Computed values

We ran r2SCAN on an O vacancy near the interface of orthorhombic HfO$_{2}$(100) on amorphous SiO$_{2}$ (5.7 Å from interface 1 in a-SiO$_{2}$, coordinated by 2 Si) (remark: one site in one model; shallow levels aren't counted; includes a wider rearrangement of the stack) and found that its most stable charge state for E$_{F}$ at the valence band maximum of orthorhombic HfO$_{2}$ is 2 e and its stable charge state (E$_{F}$ at CBM of orthorhombic HfO$_{2}$) is -2 e.